Simulation summary

Crystal & Symmetry & Case & Theory & Remark & Result \\
\hline
cubic Ra$_{2}$LaOsO$_{6}$ & #225 & neutral O vacancy, 30-atom simulation cell & PBEsol & not the ground state; doubtful: the cell isn't fully relaxed & density of electronic states g(E) within roughly 0.4 eV on either side of the Fermi level 0.277 states/eV per atom; spin polarization P close to the Fermi level -47.59 %; M$_{tot}$ per cell 8.998 μ_B; largest local magnetic moment (spin contribution) 1.491 μ_B \\
cubic In$_{3}$Se$_{4}$ & #215 & S at the Se position, 1 of 16 replaced & HSE03 & - & density of electronic states g(E) within roughly 0.4 eV on either side of the Fermi level 0.306 states/eV per atom \\
tetragonal Sr$_{2}$RhCoSi$_{2}$ & #115 & - & r2SCAN & - & density of electronic states g(E) within roughly 0.4 eV on either side of the Fermi level 0.496 states/eV per atom \\
monoclinic La$_{2}$Pt$_{3}$Zn$_{2}$ & #11 & - & r2SCAN & - & density of electronic states g(E) within roughly 0.4 eV on either side of the Fermi level 0.493 states/eV per atom \\
ScHfPd4Ga2 & P-6m2 & - & r2SCAN & - & density of electronic states g(E) within roughly 0.4 eV on either side of the Fermi level 0.511 states/eV per atom \\
tetragonal Tl$_{2}$CuNiF$_{6}$ & #123 & - & r2SCAN+rVV10 & not the ground state & density of electronic states g(E) within roughly 0.4 eV on either side of the Fermi level 0.154 states/eV per atom; spin polarization P close to the Fermi level -95.91 %; largest local magnetic moment (spin contribution) 1.781 μ_B \\
Heusler NbRu$_{2}$Al & - & Bi at the Al position, 1 of 8 replaced & TM & - & density of electronic states g(E) within roughly 0.4 eV on either side of the Fermi level 0.557 states/eV per atom \\
monoclinic HfTaCrN$_{3}$ & #12 & - & HISS & - & density of electronic states g(E) within roughly 0.4 eV on either side of the Fermi level 0.188 states/eV per atom; spin polarization P close to the Fermi level 18.56 %; largest local magnetic moment (spin contribution) 3.229 μ_B \\
tetragonal ScRhCoSi$_{2}$ & #119 & neutral Rh-on-Co antisite, 25-atom simulation cell & MS-B86bl & - & density of electronic states g(E) within roughly 0.4 eV on either side of the Fermi level 0.405 states/eV per atom \\
rhombohedral Zr$_{4}$P$_{3}$S & #166 & neutral P vacancy (site 2 of 2), 32-atom simulation cell & r2SCAN & - & density of electronic states g(E) within roughly 0.4 eV on either side of the Fermi level 0.501 states/eV per atom \\
tetragonal YPd$_{5}$Sn & #123 & - & r2SCAN+D3(BJ) & - & density of electronic states g(E) within roughly 0.4 eV on either side of the Fermi level 0.195 states/eV per atom \\
tetragonal Ag$_{5}$Cu$_{4}$ & #139 & - & vdW-DF-cx & - & density of electronic states g(E) within roughly 0.4 eV on either side of the Fermi level 0.298 states/eV per atom \\